With rev-vdW-DF2, we obtain for tetragonal SnCdCs2Br2Cl4 in I4/mmm a lowest zone-center optical phonon frequency (negative if imaginary) of -37.55 cm⁻¹. Calculations on monoclinic NiCo3Fe in Cm (-0.75% (001) biaxial strain) with PET-OMat-S (machine-learned potential) yield a strain energy of 1.064 meV atom⁻¹ and a half-trace of the in-plane stress tensor (compression negative) of -2.106 GPa. Calculations on Al2PSb in R3m with r2SCAN yield a mass density of 3.467 g/cc, an average nearest-neighbour interatomic distance of 2.452 Å, a cell length a of 4.113 Å, a c of 20.28 Å and an average nearest-neighbor distance at the 4-coordinate Al site of 2.528 Å. Calculations on CaSnO3 in Pm-3m (on the lattice of CaTiO3) with LDA yield a me* of 0.29 mₑ. Calculations on RbLuSe2 in R-3m (+3% uniaxial strain along [0001], other dimensions held) with PBE (remark: without LO-TO splitting) yield a highest phonon wavenumber at q = 0 (without LO–TO splitting) of 167 cm⁻¹. Calculations on hexagonal-diamond germanium in P63/mmc (shear strain of +1.5% between the [1-100] and [0001] directions) with GFN1-xTB (tight binding) yield a lowest zone-center optical phonon frequency (negative if imaginary) of 49.15 cm⁻¹. Calculations on ilmenite-type zinc metagermanate in R-3 (+1% (10-10) biaxial strain) with HSE06@PBE yield a calculated direct gap Eg,dir of 3.917 eV. Calculations on tetragonal Hf3GeO8 in P-4m2 with PBEsol yield a calculated band gap of 1.20 eV. When SiO2 (amorphous) is measured, the electron mass is 0.5 m_e (film, tunnelling effective mass, thermally grown thin oxide, Fowler-Nordheim tunnelling). Calculations on alpha-quartz silica in P3121 (+1.5% biaxial strain parallel to (0001), zero out-of-plane strain) with r2SCAN yield a me* of 0.50 mₑ. Calculations on Mn3FeF8 in P-4 with PBE+U yield a net magnetization of 0.00 μ_B/atom. Calculations on WMo2N3 in P-3m1 with SevenNet-0 (machine-learned potential) yield a Voigt–Reuss–Hill shear modulus of 129.5 GPa, an isotropic Young's modulus in the Voigt–Reuss–Hill (VRH) scheme of 348.3 GPa, a total-energy difference E − E(ordered P-6m2) of 1.072 meV atom⁻¹, a Hill-averaged Poisson ratio of 0.345, a vL (polycrystal) of 6.959 km/s and a polycrystalline transverse sound velocity of 3.389 km/s. Calculations on ScIn2YN4 in P3m1 with PBE yield a calculated direct gap Eg,dir of 0.867 eV. With WC, we obtain for V3Co4NiSi4 in Pm (remark: doubtful: it includes the strain energy of another functional's geometry) a formation energy from the elements of -0.56 eV atom⁻¹. With vdW-DF-cx, we obtain for monoclinic NiPdGeSi in P21/m (+4.5% (001) biaxial strain) a D(E) averaged from about 0.2 eV below to about 0.2 eV above EF of 0.333 states/eV per atom. Calculations on Sr2TiMnO6 in Fm-3m (+2.4% biaxial strain in the (001) plane) with LDA (remark: doubtful) yield a hole conductivity effective mass (directional harmonic mean) of 2.469 mₑ. With PBEsol, we obtain for CdZn4Se5 in R3m (-1.5% biaxial strain in the (0001) plane) a hole conductivity effective mass (directional harmonic mean) of 0.286 mₑ, a strain energy of 4.216 meV atom⁻¹ and a half-trace of the in-plane stress tensor (compression negative) of -1.797 GPa.